According to RPBE//r²SCAN+rVV10, the reaction O-H* + AlCl3 → O-AlCl2* + HCl (first ligand exchange) on α-cristobalite SiO2(101) with 4.9 Q3 silanols (single Si-OH) per nm² (lateral cell area of 1.63 nm²) (remark: r2SCAN+rVV10 missed its lab check on barriers; a lower path may exist) has an activation barrier (largest rise from a minimum to a saddle) of 0.80 eV, a transition-state energy (relative to the separated reactants) of -0.05 eV and a reverse barrier (largest rise from a minimum to a saddle) of 0.53 eV. According to ωB97M-V/C-PCM//B3LYP-D4, the aqueous cleavage of the Si-H bond of SiH2(CH3)-H (a cluster model of hydrogen-rich SiC or SiCO) by F⁻ (microsolvated by 3 extra waters, 1 mol/L etchant, associative route, not the most favorable path found) (remark: this method missed its lab check; rough, as a constrained structure stands in for a saddle) has a Gibbs energy barrier at 25 °C (largest rise from the reactants or any minimum reached first) of 107.3 kJ/mol. According to rev-vdW-DF2, the Ti(0001) slab with a single Nb-for-Ti substitution at 2.2 Å depth (remark: this method missed its lab check on pure metals; magnetic, but relaxed without spin; reference state: magnetic, but relaxed without spin) has a segregation energy (from the like site 4.5 Å deep, negative if this site is favored) of 0.02 eV. According to PBEsol, As in an interstitial position in cubic diamond (carbon) (most stable configuration on the diffusion path) (remark: a rival form or path lies close; the same calculation in r2SCAN missed its lab check) has a relaxation volume (charge -1, Fermi level at the valence band top) of 22.2 Å³ and a relaxation volume (charge -1, Fermi level at the conduction band bottom) of 21.4 Å³. According to r²SCAN ΔSCF on r²SCAN+rVV10 geometries, an N atom (bonded to 3 H, and to Cu of the surface) of intact adsorbed NH3 on adsorbate-free Cu (100) facet (at a coverage of 0.99/nm²) (remark: not checked against measurements) has a core-level N 1s binding-energy shift (relative to N bonded to 3 H in gaseous NH3, after adding the adsorbate-free surface's work function) of -0.72 eV, an initial-state part of the N 1s shift (relative to N bonded to 3 H in gaseous NH3, after adding the adsorbate-free surface's work function) of 2.62 eV and a final-state (screening) part of the N 1s shift (relative to N bonded to 3 H in gaseous NH3, after adding the adsorbate-free surface's work function) of -3.34 eV. According to r²SCAN+rVV10, the reaction O-H* + O-InMe2* → (O)2InMe* + CH4 (later ligand exchange; following O-H* + InMe3 → O-InMe2* + CH4; the grafted In is bonded to two O of the surface) on hydroxylated monoclinic HfO2(001), with 7.6 bridging OH per nm² (lateral cell size 1.06 nm²) has a highest occupied level of the slab (after the step, with any gaseous product gone, relative to vacuum) of -6.45 eV, a lowest unoccupied level of the slab (after the step, with any gaseous product gone, relative to vacuum) of -1.80 eV and a change in the cell's outward dipole (after the step, with any gaseous product gone, from the surface before the step) of 0.26 e Å. At the harmonic transition-state theory on RPBE//rev-vdW-DF2 level, surface CHCHC splitting into CHC and CH, all adsorbed, on Ru/Si-terminated CsCl-type RuSi(110) precovered with 14.4 Si per nm² (lateral cell area: 0.97 nm²) (remark: the barrier may be far too high, as the path may not begin at the reactant's lowest pose; the surface itself rearranges) shows a log10 of the forward rate constant in s⁻¹ (200 °C) of -8.5, a log10 of the forward rate constant in s⁻¹ (300 °C) of -4.7 and a log10 of the forward rate constant in s⁻¹ (400 °C) of -2.0. According to rev-vdW-DF2, the band of the antisymmetric Ga-Cl stretch of Cl bonded to Ga (one mode per cell) at the reacting site after the step GaCl3(g) → GaCl2* + Cl* (at two bonded surface atoms (bare Si and bare Si)) on otherwise hydrogen-terminated Si(110) surface (A_cell = 1.3 nm²) (remark: the product may have lower forms) has a mean length of the stretching bonds of 2.164 Å. According to r2SCAN, the complex formed by a Hf substitutional on Al and an Y substitutional on Al in alpha-alumina (R-3c) (global-minimum configuration found for each charge state) (remark: not checked against measurements) has a relaxation volume (charge +1, Fermi level at the valence band top) of 23.1 Å³, a relaxation volume (charge +1, Fermi level at the conduction band bottom) of 31.1 Å³, a slope of the formation energy with tensile biaxial strain in the (001) plane (charge +1, Fermi level at the valence band top) of -646 meV/% and a slope of the formation energy with tensile strain under uniaxial stress along [100] (charge +1, Fermi level at the valence band top) of -228 meV/%. According to r²SCAN with HSE06 band edges, Ag on Al's site in luzonite Ga3AlAs4 (P-43m) (an ordered alloy) (remark: unreliable, as a larger cell changes the relaxation energy greatly) has a relaxation energy (hole capture at charge -2) of 0.13 eV and a mean phonon energy (hole capture at charge -2) of 16 meV. At the optB86b-vdW on r²SCAN geometries level, solute Ta atoms in Ru2Al3 (I4/mmm) (chemical potentials bounded by the elemental phases or spontaneous vacancy formation, competing compounds not considered) (remark: the same calculation in r2SCAN missed its lab check; this route is in doubt) shows an equilibrium activation energy of diffusion by Ru vacancies, from its most stable site (Ru-rich) of 8.38 eV, an equilibrium activation energy of diffusion by Al vacancies, from its most stable site (Ru-rich) of 3.19 eV, an equilibrium activation energy of diffusion by Ru vacancies, from its most stable site (Al-rich) of 3.92 eV and an equilibrium activation energy of diffusion by Al vacancies, from its most stable site (Al-rich) of 4.30 eV. According to ωB97X-D3(BJ), the gas-phase formation of NbH2Cl3 and HCl from NbHCl4 and H2 by protonolysis has a reaction entropy at 298 K and 1 bar of 40.1 J/(mol K) and a zero-point contribution to the reaction enthalpy of 4.0 kJ/mol. At the harmonic transition-state theory on r²SCAN+rVV10//rev-vdW-DF2 level, the reaction Al(CH3CH(CH2)CH3)3* → Al(CH3CH(CH2)CH3)2* + CH3CH(CH2)CH3* on Al/Ni-terminated NiAl(110) precovered with 1.8 CH3CH(CH2)CH3 per nm² (lateral cell area: 1.64 nm²) (remark: the same calculation in rev-vdW-DF2 missed its lab check on clean surfaces' barriers; may be too fast, as any rise to the separated fragments isn't counted) shows a log10 of the reaction probability per collision from the gas (300 °C, if the layer doesn't block it) of 0.0. According to r²SCAN with HSE06 band edges, a Ca substitutional on Al in Al7BN8 (Cm) (ordered alloy, 4b site with 4 N nearest neighbors at an average distance of 1.90 Å, under the growth conditions most favorable for the defect, Δμ_Ca = -1.53 eV and Δμ_Al = -2.23 eV relative to the elemental phases) (remark: a lower state may be missing; the host itself is unstable; the chemical potentials are unsure; not converged with the cell's size; not checked against measurements) has a formation energy with Fermi level at valence band top (charge -1) of 4.86 eV and a formation energy with Fermi level in mid gap of 2.32 eV. At the LAK on r²SCAN geometries level, an H atom (of a hydroxyl; nearest O at 0.994 and 1.69 Å; its O has Ga at 1.88 Å (which has 4 O), In at 2.12 Å (6 O)) at interstitial H (charge +1; as a hydroxyl; nearest metals Ga at 2.5 Å, In at 2.7 Å, In at 2.7 Å, Ga at 2.8 Å and In at 3.1 Å) in a-InGaO (In:Ga = 1:1) (remark: such values missed their lab check, which had only other elements; a learned potential made the glass) shows a quadrupole coupling C_Q of ²H of 0.200 MHz and a field-gradient asymmetry η of 0.06. At the r²SCAN-D4//ωB97X-D3(BJ) level, the gas-phase ion-pair formation e⁻ + YH(NMe2)2 → YH(NMe2)⁻ + NMe2⁺ (rearranged) + e⁻ (remark: not checked against measurements) shows a thermochemical threshold energy at 0 K of 8.86 eV. According to DD-RSH-CAM, Y on Nb's site in ferroelectric LiNbO3 (R3c) has a transition level above valence band (0/-2) of 2.26 eV and a transition level below conduction band (0/-2) of 3.94 eV. According to ωB97X-D3(BJ), the ligand redistribution Ti(CH3)Cl3(g) + AlI3(g) → Ti(CH3)Cl2I(g) + AlClI2(g) has a Ti-Cl distance (reacting bond in the first reactant) of 2.17 Å, a Ti-Cl Mayer bond order (reacting bond in the first reactant) of 1.15, a Hirshfeld charge on the Ti in the first reactant of 0.45 e, a Al-I distance (reacting bond in the second reactant) of 2.43 Å, a Al-I Mayer bond order (reacting bond in the second reactant) of 1.29 and a Hirshfeld charge on the Al in the second reactant of 0.35 e. According to optB88-vdW//rev-vdW-DF2, the dissociation of adsorbed CH3CH2OH into adsorbed CH3CH2O and H on Rh(111) at an EtCp precoverage of 1.9 nm⁻² (lateral cell area: 1.57 nm²) (remark: the same calculation in rev-vdW-DF2 missed its lab check on clean surfaces' barriers; it binds differently on the clean surface; the clean surface's cell may differ in width) has an energy of the transition state less that on the clean surface, both relative to the gas of -0.06 eV. According to HSE06 on r²SCAN geometries, an O atom (bonded to 2 Ga and 2 Zn; 3.79 Å from the defect) at an O vacancy holding one H (charge -1; as H on metal; the missing O was bonded to 1 In, 1 Ga and 2 Zn; nearest metals Zn at 1.6 Å, Zn at 1.8 Å, Ga at 2.2 Å, In at 2.3 Å and Zn at 2.6 Å) in amorphous In-Ga-Zn oxide (In:Ga:Zn = 1:3:6) (remark: such values missed their lab check; a learned potential made the glass; it may ionize in a larger cell; metals trap two of the electrons, and in HSE06 such forms are almost never as stable as charge +1) has a quadrupole coupling C_Q of ¹⁷O of 4.43 MHz. At the PBEsol on r²SCAN geometries level, the Si recoil in silicon carbide (SiC) (P63mc) (4H polytype, single trajectory of a 42.8 eV PKA on one of the inequivalent sites, coordinated by 4 C, 192-atom supercell at 0 K, recoil direction about 3° from [000-1] and 68° from the direction to a bonded neighbor, impact parameter 0.2 Å with the C atom 3.1 Å ahead) (remark: not checked against measurements) shows a potential energy over the perfect crystal's (at the trajectory's highest frame) of 28.94 eV. According to rev-vdW-DF2, outward diffusion of H at the W(100) surface (1.2 H atoms/nm², from its most stable site up to 2.15 Å deep to that on the surface) (remark: this method missed its lab check) has an overall barrier (without zero-point energy) of 0.00 eV, a zero-point correction to the barrier of -0.03 eV and a rate prefactor (300 °C) of 9.5e+12 s⁻¹. At the r2SCAN level, the recoil ejection of F from the surface of fluorinated bixbyite In2O3(111), with 10.1 F per nm² (primary knock-on atom F in the topmost position, 1 F–In bond to the slab, directed along the normal toward vacuum, 1.78 nm² cell, 0 K) shows a length of its F-In bond to the surface (before the kick) of 1.97 Å, a Bader charge of the kicked F (before the kick) of -0.73 e and a mean Bader charge of the In bonded to it (before the kick) of 2.05 e. According to r²SCAN-D4//ωB97X-D3(BJ), the gas-phase protolysis VCl4 + (CH3)2NNH2 → V(CH3N(CH3)NH)Cl3 + HCl (remark: the same calculation in ωB97M-V missed its lab check on transition metals' reaction enthalpies) has a reaction enthalpy at 298 K of -34.3 kJ/mol. At the ωB97M-V/SMD//B3LYP-D4 with no outer waters level, [Ir(C3H2O4)(H2O)4]+ (solvent: water) (octahedral, singlet, ligand bound by 2 carboxyl O; ligand, in any protonation state: malonate) shows a HOMO energy of -9.645 eV, a LUMO energy (may be a diffuse state) of 0.384 eV, a continuum solvation energy of -533.9 kJ/mol and a dipole moment (about the center of mass) of 22.36 D. According to r2SCAN, interstitial S diffusion in ruthenium (Ru) (P63/mmc) (S in 3-fold Ru coordination at the rate-determining saddle point for three-dimensional diffusion) has a vibrational energy ħω of S in the fixed host (lower of two modes across the path) of 78 meV and a vibrational energy ħω of S in the fixed host (higher of two modes across the path) of 78 meV. According to r²SCAN+rVV10, EtOH adsorbed on bare zinc-blende ZnS(110) (coverage 0.82 × 10¹⁴ cm⁻², molecular state) has a net Bader charge on the adsorbate of 0.03 e and a vacuum level shift on adsorption of -0.60 eV. According to RPBE//rev-vdW-DF2, scission of a ring bond in cyclo[C(CH)CHCHCHCH]*, yielding CHCHCHCHCCH*, on Ir(100) has an activation barrier from the adsorbed reactant of 0.81 eV. According to r2SCAN, a Zn atom (bonded to 4 O; 3.54 Å from the defect) at an O vacancy with one H 3.8 Å away (charge -1; as H on metal; the missing O was bonded to 1 Ga and 2 Zn; the metals nearest to the vacant site are In at 1.6 Å, In at 1.8 Å, Zn at 1.9 Å, Zn at 3.5 Å and In at 3.6 Å) in a-InGaZnO (In:Ga:Zn = 5:1:3) (remark: such values missed their lab check; a learned potential made the glass; it may ionize in a larger cell; metals trap two of the electrons, and in HSE06 such forms are almost never as stable as charge +1) has a quadrupole coupling C_Q of ⁶⁷Zn of 27.9 MHz and a field-gradient asymmetry η of 0.69. At the PBEsol ΔSCF on r²SCAN+rVV10 geometries level, a C atom (in C6H18N3Ti; bonded to 3 H and N; C-N 1.47 Å; one of 5 alike) of the adsorbed product of the step Ti(NMe2)4 → Ti(NMe2)3* + NMe2* on adsorbate-free Ta (110) facet (at a coverage of 0.81/nm²) (remark: not checked against measurements; the product may have lower forms) shows a core-level C 1s binding-energy shift (relative to C bonded to 3 H and N in gaseous Ti(NMe2)4, a mean over 8 such atoms, after adding the adsorbate-free surface's work function) of -0.38 eV. At the ωB97X-D3(BJ) level, the product complex (PC) for the ligand exchange Rh(CH3)F5(g) + Al(CH3)3(g) → Rh(CH3)2F4(g) + Al(CH3)2F(g) (S = 3/2) shows a F-Al distance (shorter additional bond between the two reactants) of 1.80 Å, a F-Al Mayer bond order (shorter additional bond between the two reactants) of 0.62, a F-Al distance (longer additional bond between the two reactants) of 1.82 Å, a F-Al Mayer bond order (longer additional bond between the two reactants) of 0.60, a total Hirshfeld charge on the first reactant's atoms of -0.46 e and a net spin population on the first reactant's atoms of 1.88. At the r²SCAN with a full core hole level, an O atom (neighbours Ga at 1.83 Å (which has 4 O), Ga at 1.88 Å (4 O), Ga at 1.92 Å (4 O); 2.42 Å from the defect) at an O vacancy (charge +2; the missing O was bonded to 3 Ga; nearest metals Ga at 2.2 Å, Ga at 2.6 Å, Ga at 2.9 Å, Ga at 3.1 Å and Ga at 3.1 Å) in amorphous In-Ga oxide (In:Ga = 1:5) (1 eV broadening, energy scale calibrated to ZnO's measured peak) (remark: such values missed their lab check; a learned potential made the glass) shows an onset of the O K-edge absorption (where the cross-section reaches 0.25 Mb) of 533.01 eV, a centroid of the O K-edge absorption (over 528 to 548 eV) of 538.73 eV, a peak energy of the O K-edge absorption (1st of 2 peaks) of 536.4 eV and a peak energy of the O K-edge absorption (2nd of 2 peaks) of 543.4 eV.